We ran HSE06 on Pb on B's site in BN (F-43m) (remark: a further charge may be stable; this method missed its lab check) and found that its most positive thermodynamically stable charge state is 1 e and its lowest charge state that is stable is 0.00 e.